DFT results

* TiNbN2 (space group P4/mmm), +2.4% biaxial strain in the (110) plane, other dimensions held: CHGNet 0.3.0 (machine-learned potential) energy difference ΔE with respect to the unstrained lattice 16.81 meV/atom, average in-plane stress (tensile positive) 10.35 GPa
* YInAlN3 (space group No. 12): MACE-MPA-0 (machine-learned potential) heat of formation -0.74 eV per atom
* cubic ZrOS: PBEsol cell length a 5.680 angstrom, volumetric mass density 5.049 g/cm³, mean NN distance 2.242 angstrom, shortest O–neighbor distance in the first coordination shell 2.073 angstrom, distance from O to its farthest first-shell neighbor 2.073 angstrom [lab value: a = 5.696 Å, density 4.87 g/cm³ (cubic)]
* TiSn2S6 (space group No. 164): PBE+D3(BJ) atomic volume 21.1 Å3/atom
* Cd2SSe (space group No. 156): PBE+D3 theoretical band gap 0.73 eV
* InAlB2As4 (space group No. 160): PET-MAD-S 1.6 (machine-learned potential) heat of formation 0.00 eV per atom
* GeSe2 (space group No. 205): PBEsol near-Fermi-level density of states (DOS, window half-width ≈ 0.4 eV) 0.164 states/eV per atom
* 4H-CdBr2: PBE+D3(BJ) cell length a 3.997 angstrom, cell parameter along the c axis 12.56 angstrom, volumetric mass density 5.204 g/cm³, mean NN distance 2.794 angstrom [lab value: a = 3.985, c = 12.561 Å (Cd(OH)Cl type (C27)); CdBr2 (hexagonal): density 5.19 g/cm³ (298 K)]